VTiNb2O8(100) (Cmmm), thickness t = 9.9 Å by r2SCAN+D3(BJ)-ATM (remark: doubtful: it includes the strain energy of another functional's geometry) => surface energy 1.32 J/m2
Ti3SnC (P4/mbm), (100) surface, 8.9 Å film by LDA (remark: doubtful: it includes the strain energy of another functional's geometry) => surface energy 2.33 J/m2